Computed values

| formula | space group | case | functional | plasma energy of the free electrons [eV] |
|---|---|---|---|---|
| Lu<sub>3</sub>CSb | Pm-3m, #221 | - | r2SCAN, from the optical spectrum | 4.96 |
| NiGaGe | F-43m, #216 | - | r2SCAN, from the optical spectrum | 7.38 |
| Y<sub>2</sub>Ir<sub>2</sub>In | Immm, #71 | - | r2SCAN, from the optical spectrum | 3.78 |
| PdAgCd<sub>2</sub> | Fm-3m, #225 | wavelength: 633, thickness: 10 | PBEsol, from the optical spectrum | 8.63 |
| Na<sub>2</sub>Ca<sub>2</sub>Ta<sub>3</sub>O<sub>10</sub> | I4/mmm, #139 | - | r2SCAN+rVV10, from the optical spectrum | 2.57 |
| Pd2InTe | Fm-3m | - | r2SCAN+rVV10, from the optical spectrum | 4.69 |
| Mg<sub>3</sub>In | I4/mmm, #139 | - | r2SCAN, from the optical spectrum | 6.86 |
| K2Au | I4/mmm | wavelength: 633, thickness: 10 | PBE, from the optical spectrum | 1.89 |
| PdZn<sub>2</sub> | Pnma, #62 | wavelength: 633, thickness: 10 | r2SCAN, from the optical spectrum | 6.59 |
| LuIn<sub>3</sub> | Pm-3m, #221 | - | r2SCAN, from the optical spectrum | 6.69 |
| Mg<sub>2</sub>PdHg | Fm-3m, #225 | - | r2SCAN, from the optical spectrum | 7.94 |
| MgIn<sub>2</sub>Te<sub>3</sub> | Immm, #71 | - | r2SCAN+rVV10, from the optical spectrum | 4.62 |
| Mg2Pd | Pnma | wavelength: 633, thickness: 10 | r2SCAN, from the optical spectrum | 6.49 |
| Li<sub>5</sub>Cu<sub>2</sub>Si<sub>2</sub> | P-3m1, #164 | - | r2SCAN+rVV10, from the optical spectrum | 4.68 |
| KPt2 | Pmma | wavelength: 633, thickness: 10 | PBEsol, from the optical spectrum | 6.33 |
| PtZnSb | F-43m, #216 | - | r2SCAN, from the optical spectrum | 6.65 |
| Nb<sub>2</sub>Sb<sub>2</sub>S<sub>4</sub>F | R-3m, #166 | - | r2SCAN, from the optical spectrum | 4.62 |
| Na<sub>2</sub>CN | R3m, #160 | - | r2SCAN+rVV10, from the optical spectrum | 2.76 |
| CdIn2 | I4/mmm | - | r2SCAN, from the optical spectrum | 10.20 |
| CaMg2 | P63/mmc | wavelength: 250, thickness: 10 | PBE, from the optical spectrum | 4.41 |
| Ca<sub>2</sub>ZnGe<sub>3</sub> | P6<sub>3</sub>/mmc, #194 | - | r2SCAN, from the optical spectrum | 1.56 |
| Cu<sub>2</sub>NiSn | F-43m, #216 | - | r2SCAN+rVV10, from the optical spectrum | 7.66 |
| CsTh<sub>2</sub>Se<sub>6</sub> | Immm, #71 | - | r2SCAN+rVV10, from the optical spectrum | 3.94 |
| BaPt6B4 | P-3m1 | - | r2SCAN, from the optical spectrum | 4.25 |